DFT results

ZnMg4Y [Pmma]
functional: r2SCAN
formation energy: -0.12 eV/atom

TaSc2MgN4 [P2/m]
functional: r2SCAN
formation energy: -1.76 eV/atom